formula & space group & theory & NN Sr–Ga separation [Å] & shortest Ca–Ca bond length [Å] \\
\hline
Sr₂CaGa & P4/mmm, No. 123 & r2SCAN & 3.34 & 3.95 \\